Calculations on the reaction C-H* + RuO4 → C-(RuO4·H)* at a full inhibitor layer of octylphosphonic acid (bound by OctPO3H2 + OH* → PC8H18O3* + H2O; 0.7 per nm²) on methylated amorphous SiO2 (a model of SiOCH), with 2.8 Si-CH3 and 1.4 OH per nm² (1.45 nm² cell) with optB88-vdW//r2SCAN+rVV10 (remark: not checked against measurements; an unconfirmed saddle; one patch of a glass that a learned potential made; the slab may have a lower form) yield a transition-state energy referenced to the reactants at infinite separation of 0.70 eV, an activation barrier from the adsorbed state of 1.18 eV and a ΔE‡ shift of the TS level by the inhibitor (inhibited − uninhibited, best site on each) of 0.01 eV.
With rev-vdW-DF2//r2SCAN+rVV10, we obtain for the reaction Ru(dmbd)(CO)3 → Ru(dmbd)(CO)2* + CO (Ru(dmbd)(CO)3 = tricarbonyl(2,3-dimethylbutadiene)ruthenium) at a full inhibitor layer of acetylacetone (enol) (bound by Hacac + NH2* → C5H7O2* + NH3; 3.4 per nm²) on NH₂/NH-terminated amorphous Si₃N₄ (4.3 NH₂/nm², 4.3 NH/nm²) (A = 1.16 nm² per cell) (remark: not checked against measurements; a structure isn't fully relaxed; from a constrained structure, not a true saddle; its edge-sharing tetrahedra may be unusually reactive; one patch of a glass that a learned potential made; the slab has a lower form) a transition-state energy referenced to the reactants at infinite separation of 7.27 eV, an activation barrier from the adsorbed state of 7.80 eV and a ΔE‡ shift of the TS level by the inhibitor (inhibited − uninhibited, best site on each) of 6.23 eV.
With optB88-vdW//r2SCAN+rVV10, we obtain for the reaction MoCl5 → MoCl4* + Cl* at a full inhibitor layer of 1,3-diisopropylimidazol-2-ylidene (bound by IiPr → C9H15N2* + ½ H2; 1.3 per nm²), less one molecule per cell, on bare W(110) (1.48 nm² cell) (remark: not checked against measurements; from a constrained structure, not a true saddle) a transition-state energy referenced to the reactants at infinite separation of -6.18 eV and a ΔE‡ shift of the TS level by the inhibitor (inhibited − uninhibited, best site on each) of -0.19 eV.
With optB88-vdW//r2SCAN+rVV10, we obtain for the reaction [C4H9S]* + HfCl4 → Cl* + [C4H9S]HfCl3 at a full inhibitor layer of butanethiol (bound by BuSH → C4H9S* + ½ H2; 5.7 per nm²), less one molecule per cell, on bare Ru(0001) (1.57 nm² cell) (remark: not checked against measurements; from a constrained structure, not a true saddle; the top may be a constrained point on the way into the layer) a transition-state energy referenced to the reactants at infinite separation of 0.66 eV.